DFT results

When Al2SiCN2 [P63mc] is calculated with HSE06 hybrid DFT, the calculated min. direct gap is 5.17 eV.